Computed values

formula & symmetry & case & theory & surface energy [J/m2] \\
\hline
intermetallic Ti₅Fe₆Ga(010) surface & Cmmm & no spin & DFT (r2SCAN) & 2.75 \\